Computed values

- La2MoSbSe2 (space group P-4m2): DFT-PBE density 6.813 g/cm³, mean distance to the nearest neighbour 2.953 Å, lattice constant a 4.061 Å, lattice constant c 9.657 Å, mean distance from the Se site to its 4 nearest neighbours 2.993 Å
- Na3OCl (space group Pm-3m), ε_biax = +2% in the (111) plane, all other strains zero: DFT-PBEsol (remark: without LO-TO splitting) top optical phonon 379 cm-1